FeTi₃Sb₂(PO₄)₆ in #146
functional: r2SCAN+U
effective electron mass in the c direction: 41 mₑ

Tl2Mg(CO3)2 in R-3
functional: r2SCAN+rVV10
me* in the ab plane: 0.49 mₑ